We ran HSE06 at r2SCAN's lattice on substitutional S on the O site complexed with substitutional B on the Si site (S_O–B_Si) in alpha-quartz SiO2 (P3221) (defect charge -1, C1 point symmetry) and found that its mean separation of the defect's boron atom from 3 neighbouring oxygen atoms is 1.437 Å.
We ran r2SCAN on substitutional F on the O site complexed with substitutional B on the Si site (F_O–B_Si) in hafnon (HfSiO4) (charge state 0, Cs symmetry) and found that its mean separation of the defect's boron atom from 3 neighbouring oxygen atoms is 1.395 Å, its shortest F–Hf bond length at the defect is 2.081 Å and its total spin moment m_spin is 0 μ_B.
When B on Mg's site next to Ti on Mg's site in MgO (Fm-3m) (charge +2, C1 but nearly Cs symmetry) is calculated with r2SCAN, the mean separation of the defect's boron atom from 3 neighbouring oxygen atoms is 1.406 Å and the total spin moment m_spin is 1 μ_B.